Calculated properties

the gas-phase dissociative ionization e⁻ + Co(C2H4) → Co⁺ + C2H4 + 2 e⁻ by r2SCAN-D4//ωB97X-D3(BJ) (remark: not checked against measurements; a ground state's spin is unsure) → thermochemical threshold at 0 K 9.08 eV
gas-phase ion-pair production with cation rearrangement (e⁻ + TiCl₃(OSiH₃) → TiCl₃⁻ + SiH₃O⁺ + e⁻) by B2GP-PLYP-D3(BJ)//ωB97X-D3(BJ) (remark: not checked against measurements) → thermochemical threshold at 0 K 9.09 eV
gas-phase negative ion formation via e⁻ + TiH₃Cl → TiH₂Cl⁻ + H by ωB97M-V//ωB97X-D3(BJ) (remark: not checked against measurements) → thermochemical threshold at 0 K 0.60 eV
electron-induced heterolytic cleavage CH₃Br → CH₂Br⁺ + H⁻ in the gas phase by PBE0-D3(BJ)//ωB97X-D3(BJ) (remark: not checked against measurements) → thermochemical threshold at 0 K 12.24 eV
the gas-phase dissociative ionization e⁻ + Nb(NtBu)H3 → Nb(NtBu)H2 + H⁺ + 2 e⁻ by PBE0-D3(BJ)//ωB97X-D3(BJ) (remark: not checked against measurements) → thermochemical threshold at 0 K 16.55 eV
gas-phase ion-pair formation e⁻ + GaH(OMe)2 → GaH(OMe)⁺ + OCH3⁻ + e⁻ by B2GP-PLYP-D3(BJ)//ωB97X-D3(BJ) (remark: not checked against measurements) → thermochemical threshold at 0 K 9.43 eV
gas-phase negative ion formation via e⁻ + RuH₂F → RuH₂ + F⁻ by r2SCAN-D4//ωB97X-D3(BJ) (remark: not checked against measurements; a species has a lower, rearranged form) → thermochemical threshold at 0 K 1.07 eV
gas-phase dissociative electron attachment e⁻ + S(OH)(OEt) → S(OH) + OEt⁻ by r2SCAN-D4//ωB97X-D3(BJ) (remark: not checked against measurements) → thermochemical threshold at 0 K 1.03 eV
the gas-phase dissociative ionization e⁻ + GeH(NH2) → GeH + NH2⁺ + 2 e⁻ by r2SCAN-D4//ωB97X-D3(BJ) (remark: not checked against measurements) → thermochemical threshold at 0 K 14.74 eV
gas-phase ion-pair formation e⁻ + ZrCl3(acac) → ZrCl3⁺ + acac⁻ + e⁻, acac: acetylacetonato by r2SCAN-D4//ωB97X-D3(BJ) (remark: not checked against measurements) → thermochemical threshold at 0 K 10.17 eV
the gas-phase ion-pair formation e⁻ + Fe(CO)4(CNMe) → Fe(CO)4⁺ + CNMe⁻ (as loosely held pieces) + e⁻, CNMe: methyl isocyanide by r2SCAN-D4//ωB97X-D3(BJ) (remark: not checked against measurements; the double hybrid and the other functionals disagree; a ground state's spin is unsure) → thermochemical threshold at 0 K 9.90 eV
electron-induced heterolytic cleavage Co(O)H → CoH⁺ + O⁻ in the gas phase by PBE0-D3(BJ)//ωB97X-D3(BJ) (remark: not checked against measurements) → thermochemical threshold at 0 K 10.46 eV
electron attachment to an isolated AlF(NH₂)₂ molecule with dissociation into neutral AlF(NH₂) and the NH₂⁻ anion by PBE0-D3(BJ)//ωB97X-D3(BJ) (remark: not checked against measurements) → thermochemical threshold at 0 K 3.85 eV
gas-phase dissociative electron attachment e⁻ + Co(CO)2(NO)(NCMe) → Co(CO)2(NCMe) + NO⁻, NCMe: acetonitrile by ωB97M-V//ωB97X-D3(BJ) (remark: not checked against measurements; spin-contaminated) → thermochemical threshold at 0 K 1.57 eV
gas-phase EI fragmentation pathway SiHF₂I + e⁻ → SiF₂I + H⁺ + 2e⁻ by PBE0-D3(BJ)//ωB97X-D3(BJ) (remark: not checked against measurements) → thermochemical threshold at 0 K 17.38 eV
the gas-phase dissociative ionization e⁻ + SnH3Me → SnH3⁺ + CH3 + 2 e⁻ by ωB97M-V//ωB97X-D3(BJ) (remark: not checked against measurements) → thermochemical threshold at 0 K 10.48 eV
gas-phase dissociative electron attachment e⁻ + SiCpF3 → SiCpF2 + F⁻ by B2GP-PLYP-D3(BJ)//ωB97X-D3(BJ) (remark: not checked against measurements) → thermochemical threshold at 0 K 3.55 eV
gas-phase negative ion formation via e⁻ + GeCl(NH₂)₂ → Ge(NH₂)₂ + Cl⁻ by CCSD(T)//ωB97X-D3(BJ) (remark: not checked against measurements) → thermochemical threshold at 0 K -1.56 eV
the gas-phase dissociative ionization e⁻ + AsFCl → AsF⁺ + Cl + 2 e⁻ by CCSD(T)//ωB97X-D3(BJ) (remark: not checked against measurements) → thermochemical threshold at 0 K 12.53 eV
breakup of a free Zr(SH) molecule into atomic zirconium and SH⁻ on electron capture by CCSD(T)//ωB97X-D3(BJ) (remark: not checked against measurements; a ground state's spin is unsure; an atom's spin-orbit lowering may be too small; the neutral has a lower form) → thermochemical threshold at 0 K 1.06 eV
the gas-phase dissociative ionization e⁻ + (CH2SiCl2)2 → C2H4Cl3Si2 (SMILES Cl[Si]1C[Si](Cl)(Cl)C1) + Cl⁺ + 2 e⁻, parent molecule: 1,1,3,3-tetrachloro-1,3-disilacyclobutane by B2GP-PLYP-D3(BJ)//ωB97X-D3(BJ) (remark: not checked against measurements) → thermochemical threshold at 0 K 17.58 eV
gas-phase negative ion formation via e⁻ + YCl₃ → YCl₂⁻ + Cl by CCSD(T)//ωB97X-D3(BJ) (remark: not checked against measurements) → thermochemical threshold at 0 K 3.66 eV
neutral loss of PH₃ on electron ionization of gaseous ZrCl₄(PH₃) (products: ZrCl₄⁺ + PH₃ + 2 e⁻) by PBE0-D3(BJ)//ωB97X-D3(BJ) (remark: not checked against measurements) → thermochemical threshold at 0 K 11.56 eV
gas-phase ion-pair formation e⁻ + Ta(NtBu)H2 → TaH2⁻ + NtBu⁺ (rearranged) + e⁻ by B2GP-PLYP-D3(BJ)//ωB97X-D3(BJ) (remark: not checked against measurements; a ground state's spin is unsure; spin-contaminated) → thermochemical threshold at 0 K 11.95 eV